Calculated properties

PBEsol predicts that KTlGe in P-6m2 has a formation energy of 0.0 eV/atom.
r2SCAN predicts that CaMg2Au3 in P4/mmm has a formation energy of -0.7 eV/atom.
r²SCAN+D3(BJ) predicts that ordered SbSI0.75Cl0.25 in Cm has a formation energy of -0.5 eV/atom.
PET-OMAD-S (machine-learned potential) gives MoZnSb in I4mm a formation energy of 0.1 eV/atom.
PBEsol predicts that Ba4PN in P2/m has a formation energy of -0.6 eV/atom.
vdW-DF2 gives ordered InP0.4As0.6 in I-4m2 a formation energy of -0.2 eV/atom.
r2SCAN predicts that KMgSb in P4/nmm has a formation energy of -0.7 eV/atom.
PBEsol predicts that NaKAuP in Ama2 has a formation energy of -0.4 eV/atom.
PBEsol+D3 gives ZnSnSb2 in I-42d (remark: doubtful: it includes the strain energy of another functional's geometry) a formation energy of 0.0 eV/atom.
r²SCAN+D3(BJ) gives DyHBr2 in P63/mmc a formation energy of -1.8 eV/atom.
SevenNet-l3i5 (machine-learned potential) predicts that Li2SnF6 in P-31m has a formation energy of -2.8 eV/atom.
r²SCAN+SOC gives CuLu3Sb2Te2 in P-4m2 (remark: doubtful: it includes the strain energy of another functional's geometry) a formation energy of -0.7 eV/atom.
LDA gives PbSiO4 in I-4 (remark: doubtful: it includes the strain energy of another functional's geometry) a formation energy of -1.8 eV/atom.
r²SCAN+rVV10 gives ordered Al0.5Ga0.5OCl in Pmm2 (remark: doubtful: it includes the strain energy of another functional's geometry) a formation energy of -2.3 eV/atom.
AM05 predicts that Li2ZnSnSTe3 in Cm (remark: doubtful: it includes the strain energy of another functional's geometry) has a formation energy of -0.6 eV/atom.
r2SCAN gives CuAl4Si in I41/amd a formation energy of 0.0 eV/atom.